With DFT-r2SCAN, we obtain for Sn₄CdSe₂Te₃ in No. 160 a formation energy per atom of -0.35 eV per atom.

With DFT-r2SCAN, we obtain for Rh₅Pt₄ in No. 139 a cell parameter a of 8.209 Å, a lattice parameter c of 3.863 Å, a density ρ of 16.52 g/cm3 and an average nearest-neighbor distance of 2.703 Å.

With DFT-r2SCAN, we obtain for Mg₃Zn₃S₅Se in No. 1 (+1.2% uniaxial strain along [100]) a cell volume per atom of 21.7 Å^3/atom.

With DFT-HSE06, we obtain for InGaAl₅Sb₇ in No. 160 a cell volume per atom of 30.1 Å^3/atom.

Calculations on Li₂BeSiTe₄ in No. 1 (+3% biaxial strain in the (001) plane) with DFT-PBEsol yield a cell volume per atom of 29.2 Å^3/atom.

Calculations on Co7SnAl4 in P-3m1 with DFT-PBEsol yield a DOS near EF (about ±0.4 eV) of 0.891 states/eV per atom, a degree of spin polarisation around EF of -49.09 %, a polycrystalline shear modulus in the Voigt-Reuss-Hill approximation of 69.36 GPa, a modulus of elasticity (Hill average) of 183.6 GPa, a c11 of 322.8 GPa and a c12 of 121.3 GPa.

Calculations on UV2 in Fd-3m (+3% uniaxial strain along [001]) with DFT-PBEsol yield a DOS near EF (about ±0.2 eV) of 1.966 states/eV per atom, an E_strain of 6.871 meV atom⁻¹ and a uniaxial tensile stress (negative in compression) of 4.713 GPa.

Calculations on TiPt4Cu in F-43m (on the lattice of TiCo4Cu) with MACE-MPA-0 (machine-learned potential) yield a polycrystalline shear modulus in the Voigt-Reuss-Hill approximation of 198.5 GPa, a modulus of elasticity (Hill average) of 550.5 GPa, a c11 of 969.0 GPa, a c12 of 728.9 GPa, a c44 of 278.0 GPa and a ν (Hill average) of 0.387.

With DFT (LDA), we obtain for Xe in No. 194 a cell volume per atom of 50.0 Å^3/atom.

Calculations on ordered Mo₀.₇₅W₀.₂₅O₃ in No. 8 (+3% biaxial strain in the (001) plane) with r2SCAN+rVV10 (remark: doubtful) yield an electron effective mass of 1.39 m_e.

Calculations on BaYCu₂Sn₂ in No. 164 with DFT-r2SCAN yield a density ρ of 6.415 g/cm3, an average nearest-neighbor distance of 2.894 Å, a cell parameter a of 4.620 Å, a lattice parameter c of 8.273 Å and an avg. NN distance at the Sn site (3 neighbors) of 2.685 Å.

With HSE06+D3, we obtain for In₅GaSe₆ in No. 8 (-1% biaxial strain in the (001) plane) a cell parameter a of 20.51 Å, a b of 3.938 Å, a lattice parameter c of 8.880 Å, a density ρ of 5.360 g/cm3, an average nearest-neighbor distance of 2.582 Å and a shortest Se–neighbor distance in the first coordination shell of 2.452 Å.

Calculations on ZrRuAs in P-62m with DFT-PBEsol yield a formation energy per atom of -0.90 eV per atom.

Calculations on RbAsCl₄ in No. 5 with DFT (LDA) (remark: doubtful: it includes the strain energy of another functional's geometry) yield a formation energy per atom of -1.27 eV per atom.

With SevenNet-0 (machine-learned potential), we obtain for Ir₃RuTe₈ in No. 148 a lowest optical-branch frequency at the BZ center (negative for an imaginary mode) of 56.24 cm-1.

Calculations on ordered Ga₀.₂₅Al₀.₇₅P₀.₅Sb₀.₅ in No. 38 with DFT-HSE06 yield a cell volume per atom of 24.6 Å^3/atom.

With rev-vdW-DF2, we obtain for HgN₃ in No. 14 (at 1 GPa) a cell volume per atom of 15.8 Å^3/atom.

Calculations on Mg2Be4Se3Te3 in P3m1 with GW (G₀W₀@HSE06) yield a calculated minimum vertical band gap of 2.743 eV.

Calculations on anticotunnite Li₂O with HSE06+BSE yield a ground-state direct-exciton binding energy of 0.953 eV, a first bright exciton energy EX of 6.589 eV and a refractive index n at 589 nm with electron-hole interaction of 1.807. In the lab, Li2O (Fm-3m) shows a refractive index of 1.644 (at 589.3 nm, 293 K).

With r2SCAN+D3(BJ), we obtain for Mg₅Zr₄ in No. 139 (-2% biaxial strain in the (110) plane) a DOS near EF (about ±0.2 eV) of 0.627 states/eV per atom, an E_strain of 5.638 meV atom⁻¹ and an average in-plane normal stress (+ tensile, − compressive) of -2.035 GPa.

With DFT-PBEsol, we obtain for Co₅Pt₂Ni in No. 160 a net spin moment of 1.24 μB per atom.

With DFT-PBEsol, we obtain for Ag₂AuAl in No. 123 a cell volume per atom of 16.3 Å^3/atom.

Calculations on cubic Cu₃N (+1.6% biaxial strain in the (110) plane, other dimensions held) with DFT (LDA) yield an E_strain of 6.294 meV atom⁻¹ and an average in-plane normal stress (+ tensile, − compressive) of 4.826 GPa.

With DFT-HSE06, we obtain for RuCuCo₂Al₄ in No. 139 a cell volume per atom of 12.1 Å^3/atom.

With DFT-r2SCAN, we obtain for Na2TlPTe4 in I-42m a hole conductivity effective mass (directional harmonic mean) of 0.695 m_e.

With DFT (LDA), we obtain for gamma-GaSe in R3m (+2.4% uniaxial strain along [1-100]) an E_strain of 3.638 meV atom⁻¹ and a uniaxial tensile stress (negative in compression) of 2.004 GPa.

With rVV10, we obtain for CoIr₄Zn in No. 123 a cell volume per atom of 14.2 Å^3/atom.

Calculations on CO2 in Pa-3 with HSE06+D3 yield a lowest optical-branch frequency at the BZ center (negative for an imaginary mode) of 58.57 cm-1.

Calculations on La2GeI2 in R-3m (at 6 GPa) with r2SCAN+rVV10 yield a calculated minimum vertical band gap of 0.260 eV.

With DFT (LDA), we obtain for RuPb₂ in No. 123 an incompressibility of 78 GPa.

With r2SCAN+rVV10, we obtain for PdAuIn in No. 107 (-1.5% uniaxial strain along [001]) a DOS near EF (about ±0.2 eV) of 0.340 states/eV per atom and an average electron speed at the Fermi level of 10.98 10⁵ m/s.

Calculations on CoCu₈ in No. 139 with SevenNet-0 (machine-learned potential) yield an incompressibility of 141 GPa.